{"compound": "zinc-blende GaSb", "method": "PET-MAD-S 1.6 (machine-learned potential)", "bulk modulus K [GPa]": 49, "experiment": "bulk modulus = 56 GPa (polycrystal, 298 K)"}
{"compound": "CuAu-I-type Ga₂SbAs", "method": "r²SCAN", "bulk modulus K [GPa]": 61}
{"compound": "InNO3", "space_group": "R3m", "system": "on the lattice of AgNO3", "method": "PBEsol", "bulk modulus K [GPa]": 34}
{"compound": "CdZn2STe2", "space_group": "Cm", "method": "PBEsol", "bulk modulus K [GPa]": 53}
{"compound": "cubic K₂NaWF₆", "space_group": "Fm3̄m", "method": "PET-OMat-S (machine-learned potential)", "bulk modulus K [GPa]": 39}
{"compound": "trigonal Sn₂S₃Se", "space_group": "P3m1", "method": "PBE+D3(BJ)", "bulk modulus K [GPa]": 36}
{"compound": "monoclinic NbV₃Si₃Ge", "space_group": "Pm", "method": "PET-OMat-S (machine-learned potential)", "bulk modulus K [GPa]": 158}
{"compound": "orthorhombic Fe₂MnPd₃Ni₂", "space_group": "Pmmm", "method": "MACE-MPA-0 (machine-learned potential)", "remark": "not the ground state", "bulk modulus K [GPa]": 155}